hybrid DFT (HSE06) run on Ir2PtNi (space group Pmm2) (remark: doubtful: it includes the strain energy of another functional's geometry) finished: energy difference ΔE with respect to the I-4m2 phase = -4.14 meV atom⁻¹